[r2SCAN+rVV10] clean NiSi(010) surface (indexed in Pnma with b as the shortest axis), surface Ni atom (bonded to 6 Si; 2.0 Å below the surface's top heavy atom; one of 4 alike) (remark: the thin slab distorts; the surface is metastable, as it has a lower form): min. Ni-Si bond distance = 2.22 Å, max. Ni-Si bond distance = 2.58 Å